Simulation summary

Compound; Space group; Functional; Specific surface energy [J/m²]
YTa₇O₁₉ (101̄2) surface; P6̄c2; DFT-r2SCAN; 1.28